Q: What does LDA give for Ca2Si2As2PBr3 (Cm) (remark: doubtful: it includes the strain energy of another functional's geometry)?
A: The mixing energy relative to Ca2Si2As3Br3 and Ca2Si2P3Br3 in the Cm structure is 1.126 meV per atom.

Q: What does PBE+D3(BJ) give for a sheet of MnBiSbTe4 (R3m) (1 layer)?
A: The calculated band-gap energy is 0.4 eV.

Task: estimate the r²SCAN result for a substitutional indium impurity at the lead site in α-lead difluoride (sublattice concentration 1/8) (remark: doubtful: it includes the strain energy of another functional's geometry).
Answer: substitution energy 1.2 eV

Q: What does LDA give for zinc indium telluride (ZnIn2Te4) (I-4)?
A: The hole eff. mass (directional harmonic avg.) is 0.160 m_0.

Q: What does rev-vdW-DF2 give for MgCdHf2Re4Fe4 (P1)?
A: The density of states within about 0.4 eV of the Fermi energy is 0.940 states/eV per atom, the spin polarization near the Fermi level is -5.02 % and the maximum local spin moment is 1.329 Bohr magnetons.

Q: What does MACE-MPA-0 (machine-learned potential) give for a (11-20) slab of CsLuS2 (R-3m) (8.1 Å slab)?
A: The E_surf is 0.5 J/m^2.

Q: What does PBEsol give for Mg2Cd2HgSSe4 (Pm)?
A: The Cd–neighbour distance averaged over the 4 closest atoms is 2.615 Å and the Mg–neighbour distance averaged over the 4 closest atoms is 2.548 Å.

Q: What does PBE give for a (010) slab of TaIrSi (Pnma) (7.6 Å slab)?
A: The average distance from each atom to its closest neighbor is 2.477 Å, the z_max − z_min of the slab's atomic positions is 6.113 Å and the shortest interatomic distance is 2.352 Å.

Task: estimate the PET-OMat-S (machine-learned potential) result for a neutral manganese vacancy in CuMnSb (I-4m2) (24-atom host supercell, chemical potentials taken from the elemental phases) (remark: doubtful).
Answer: E_f -0.8 eV

Q: What does HSE03 give for sodium octafluoroprotactinate (Na3PaF8) (I4/mmm)?
A: The calculated largest energy gap near the Fermi level is 6.419 eV and the calculated energy gap between occupied and unoccupied states is 6.419 eV.

Q: What does r²SCAN give for a substitutional germanium impurity at the boron site (next to 4 N) in B4N3As (Pmm2) (Ge doping level: 6.25%)?
A: The a-axis lattice constant is 2.822 Å, the b is 5.734 Å, the c-axis lattice parameter is 3.942 Å, the average distance from the dopant site to its 4 nearest neighbors is 1.876 Å and the ΔV/V (per-atom volumes) is 4.422 %.

Q: What does PET-OMat-S+D3(BJ) (machine-learned potential) give for Cu3TaSeS3 (R3m)?
A: The formation energy per atom is -0.6 eV atom⁻¹.

Task: estimate the LAK result for a neutral titanium vacancy (site 3 of 3) in Ti3Hf2C2N3 (R3m) (40-site supercell).
Answer: density of states within about 0.4 eV of the Fermi energy 0.291 states/eV per atom

Task: estimate the r²SCAN result for a (11-20) slab of α-zirconium (9.7 Å slab) (remark: doubtful: it includes the strain energy of another functional's geometry).
Answer: E_surf 1.7 J/m^2
In experiments on Zr (α (hcp), P63/mmc), the mean surface energy is 1.9 J/m².

Task: estimate the PBE+D3(BJ) result for a 2D sheet of W2MoS6 (Cm) (1L).
Answer: electron affinity (EA) 3.9 eV

Task: estimate the TASK result for BaSrZrPbO6 (F-43m) (remark: doubtful).
Answer: hole eff. mass (directional harmonic avg.) 1.179 m_0

Task: estimate the LDA result for Sc6VTe2 (P-62m).
Answer: volume 21 A^3/atom

Task: estimate the LDA result for a 2D sheet of CdSn3O4 (Amm2) (2-layer-thick film).
Answer: energy of cleavage 0.6 J/m^2

Task: estimate the AM05 result for a (11-20) slab of wurtzite zinc telluride (10.7 Å slab).
Answer: E_surf 0.3 J/m^2
When ZnTe (F-43m) is measured, the surface energy is 0.56 J/m² ((110) face, fracture energy, fracture experiments).

Q: What does PBEsol give for a neutral silicon vacancy (site 9 of 11) in GeSi11 (Cm) (36-site supercell) (remark: doubtful)?
A: The M_tot per cell is 0.500 Bohr magnetons and the maximum local spin moment is 0.093 Bohr magnetons.

Task: estimate the PBE result for a (100) slab of PtPdSi2 (Pmn21) (7.2 Å slab).
Answer: density of states within about 0.4 eV of the Fermi energy 0.418 states/eV per atom

Q: What does PBE give for a 2D sheet of AlGa5Se6?
A: The calculated largest energy gap near the Fermi level is 1.933 eV and the calculated energy gap between occupied and unoccupied states is 1.933 eV.

Task: estimate the PBE result for InGa3N4 (Pc).
Answer: a-axis lattice constant 6.323 Å, b 5.734 Å, c-axis lattice parameter 6.298 Å and angle between the a and c axes of the conventional cell 116.7 deg

Task: estimate the EAM (force field) result for Fe2CoNi (Pmmm) (remark: without LO-TO splitting).
Answer: highest optical phonon frequency at Γ 297 cm^-1